First-principles data

## Hf2CS MAX phase
DFT-r2SCAN results
bulk modulus B: 183 GPa